Simulation summary

formula	symmetry	functional	result
Mg₅Zn₃Ta₄O₁₈ (magnesium zinc tantalum oxide)	P3	HSE06	computed Eg^dir 5.51 eV
Li₃Au₂I₅ (lithium gold iodide)	C222	HSE06	computed Eg^dir 3.08 eV; computed fundamental gap including spin–orbit effects 2.98 eV
SbF₄	Cm	HSE06	computed Eg^dir 4.46 eV
calcium carbodiimide (CaCN₂)	R-3m	HSE06	computed Eg^dir 5.64 eV